{"compound": "epsilon-iron monosilicide (0 0 1) surface", "system": "film thickness 11.1 Å", "method": "WC", "largest on-site spin moment [μB]": 1.962}